C2Ga2MnTi3 (space group No. 156) / r2SCAN / plasma frequency 2.97 eV / vF,rms 2.72 ×10⁵ m/s / resistivity–mean free path product (ρλ) 18.7 ×10⁻¹⁶ Ω m² / ωp,min 1.53 eV / largest principal value of ωp 3.47 eV / ρ × λ (best axis) 13.6 ×10⁻¹⁶ Ω m²
Ir2Rh4W (space group No. 12) / r2SCAN / Fermi-level DOS projected onto W 5d orbitals (per eV per W atom) 0.51 / Fermi-level DOS projected onto Rh 4d orbitals (per eV per Rh atom) 0.92 / Fermi-level DOS projected onto Ir 5d orbitals (per eV per Ir atom) 0.77
Al2Ge2Sc (space group No. 164) / r2SCAN / Fermi-level DOS projected onto Sc 3d orbitals (per eV per Sc atom) 0.99 / Fermi-level DOS projected onto Al 3p orbitals (per eV per Al atom) 0.13 / Fermi-level DOS projected onto Ge 4s orbitals (per eV per Ge atom) 0.033 / Fermi-level DOS projected onto Ge 4p orbitals (per eV per Ge atom) 0.085
CsYSeS (space group P-3m1) / r2SCAN+rVV10 / average Bader volume per Cs atom 35.7 Å^3 / average Bader volume per Y atom 15.1 Å^3 / average Bader volume per Se atom 36.7 Å^3 / average Bader volume per S atom 33.3 Å^3
Hg2PbRb2Se4 (space group No. 12) / r2SCAN+rVV10 / mh* along b 0.59 m0 / effective mass of holes in the c direction 0.88 m0 / hole effective mass along a* 22 m0
Y4Cu3Ga (space group R-3m) / r2SCAN / reflectance at 450 nm 41 % / reflectance at 550 nm 42 % / reflectance at 633 nm 45 % / reflectance at 650 nm 46 %
Al2AuTi3 (space group No. 123) / r2SCAN / Ti–Al nearest-neighbor distance 2.84 Å / Au–Au nearest-neighbor distance 2.85 Å / Ti–Ti nearest-neighbor distance 2.85 Å
AlGaPt4Sc2 (space group No. 164) / r2SCAN / real part of the dielectric constant at a wavelength of 633 nm 3.1 / imaginary dielectric function ε2(633 nm) 14